Formula	Space group	System	Method	Result
Ge2TeSe6	C2/m	on the lattice of Sn2TeSe6	DFT (r2SCAN)	electronic DOS in a window of about ±0.2 eV centered on the Fermi energy 0.096 states/eV per atom
VRu2Zn	P4/mmm	at 8 GPa	DFT (PBEsol)	electronic DOS in a window of about ±0.2 eV centered on the Fermi energy 0.655 states/eV per atom; average vF 3.607 10⁵ m/s
MoPd4	R-3m	biaxially strained by +0.75% in the (0001) plane	DFT (PBEsol)	electronic DOS in a window of about ±0.2 eV centered on the Fermi energy 1.286 states/eV per atom; E_strain 2.298 meV/atom; half-trace of the in-plane stress tensor (compression negative) 3.183 GPa
TiCr3Al2	P4/mmm	-	PBEsol+SOC	electronic DOS in a window of about ±0.2 eV centered on the Fermi energy 0.989 states/eV per atom; largest local spin magnetic moment μ_spin 2.439 μB; maximum on-site orbital magnetic moment (absolute value) 0.009 μB